Calculated properties

Within transition-state theory on rev-vdW-DF2//r2SCAN+rVV10, HfCl4 adsorbed on a full inhibitor layer of butanoic acid (bound by nPrCOOH + OH* → C4H7O2* + H2O; 3.4 per nm²), less one molecule per cell, on amorphous SiO2 with 4.1 OH per nm² (1.45 nm² cell) (remark: not checked against measurements; one patch of a glass that a learned potential made; the slab has a lower form; with estimated vibrations) is found to have an Arrhenius activation energy for molecular desorption (250 °C) of 1.58 eV, a lg(k_des/s⁻¹), molecular desorption, T = 150 °C of -0.9, a lg(k_des/s⁻¹), molecular desorption, T = 250 °C of 2.7 and a lg(k_des/s⁻¹), molecular desorption, T = 350 °C of 5.2.